Task: estimate the r²SCAN+rVV10 result for ZnO in the flat-layer P6_3/mmc-type hexagonal structure (planarity imposed), 8.33% of cation sites occupied by Ca (clamped to the wurtzite phase's (0001) plane at +2% biaxial strain, one quasi-random Zn44Ca4O48 cell).
Answer: effective coordination number of Zn 3.5, mean bond distance of Zn to its bonded neighbours 1.938 Å, effective coordination number of Ca 4.6, mean bond distance of Ca to its bonded neighbours 2.189 Å, effective coordination number of O 3.5 and mean bond distance of O to its bonded neighbours 1.949 Å